DFT-PBE gives a (11-20)-oriented ordered Sn0.25Si0.25Ge0.5 surface in R3m, no. 160 (film thickness: 8.2 Å, termination: H) an electron affinity of 3.49 eV.
PBE+D3(BJ) gives a sheet of InAlTe3 in Cm, no. 8 (number of layers: 1) an electron affinity of 4.83 eV.
HSE06@PBE gives a (001)-oriented surface of niningerite (magnesium sulphide) (15.7 Å slab) an electron affinity of 2.33 eV.
PBEsol+D3(BJ) predicts that a sheet of SnSSe in P63mc, no. 186 (number of layers: 2) (remark: doubtful) has an electron affinity of 5.62 eV.
DFT-PBE predicts that a (11-20) film of ordered Mg0.5Zn0.5O (~8 Å slab cut parallel to the {110} planes of the cubic parent structure) has an electron affinity of 3.70 eV.
DFT-r2SCAN predicts that a (010)-oriented orthorhombic barium chloride surface in Pnma, no. 62 (7.0 Å slab) has an electron affinity of 1.44 eV.
HSEsol gives the (010) surface of Ge2SSe in Cm (9.6 Å film) an electron affinity of 4.03 eV.
DFT-PBEsol gives a (11-20)-oriented ordered Ge0.25Si0.75 surface in R3m, no. 160 (film thickness: 7.8 Å, termination: H) an electron affinity of 3.56 eV.
revTPSS gives the (11-20) surface of Zn2SSe in P3m1 (7.8 Å film) an electron affinity of 3.36 eV.
DFT-PBE gives a sheet of Hf4PtS8Se2 in Cm, no. 8 (number of layers: 2) (remark: doubtful) an electron affinity of 5.18 eV.
PBE+D3(BJ) gives a (001)-oriented rock salt zinc(II) oxide surface (12.8 Å slab) an electron affinity of 4.25 eV. In experiments on ZnO (wurtzite, P63mc), the electron affinity is 4.35 eV.
DFT-PBEsol gives the (110) surface of Na2PS3 in C2/m (16.7 Å film) an electron affinity of 2.22 eV.